According to r²SCAN+rVV10, for its lowest face, La₃Pt₄Zn₄ in Immm has a γ_s of 1.21 J/m2 and a work function Φ of 3.01 eV.

According to DFT (r2SCAN), a (001)-oriented ScHfSi₂ surface in Amm2 has a surface energy γ of 1.68 J/m2.